| crystal | space group | theory | remark | formation energy [eV per atom] |
|---|---|---|---|---|
| YCr4C4 | I4/m, No. 87 | r2SCAN | doubtful | -0.20 |
| PbCd2ZnSe4 | Cm, No. 8 | HSE06 | - | -0.65 |
| Cs2InCl5 | P4/mmm, No. 123 | r²SCAN+SOC | - | -1.92 |
| SrIn5O8 | F-43m, No. 216 | N12 | - | -1.67 |
| V2TaMn3 | P4/mmm | MACE-MPA-0 (machine-learned potential) | - | -0.27 |
| Ag2AuGaF6 | C2/m, No. 12 | optB88-vdW | doubtful: it includes the strain energy of another functional's geometry | -1.70 |
| Pb3MgS4 | Cmmm, No. 65 | HSE06 | - | -0.73 |
| InPtAu6 | I4/mmm, No. 139 | r2SCAN | - | -0.12 |
| chalcopyrite magnesium silicon arsenide | - | r2SCAN | - | -0.42 |
| Mo3VS8 | Imm2, No. 44 | PET-OMAD-S (machine-learned potential) | doubtful: it includes the strain energy of another functional's geometry | -0.98 |
| Nb2BiS6 | C2/m, No. 12 | HSE06 | doubtful: it includes the strain energy of another functional's geometry | -0.70 |
| Ga4N3P | R3m, No. 160 | r²SCAN+rVV10 | - | -0.47 |
| Ca2BiTaO6 | C2/m, No. 12 | MACE-MPA-0 (machine-learned potential) | - | -2.69 |
| Hf3AuCu2Zn3 | P-62m, No. 189 | WC | doubtful: it includes the strain energy of another functional's geometry | -0.30 |
| Ga2TeSe2 | P1 | SCAN | doubtful: it includes the strain energy of another functional's geometry | -0.53 |
| LiCuBi2O2S2 | P-4m2, No. 115 | rev-vdW-DF2 | - | -1.06 |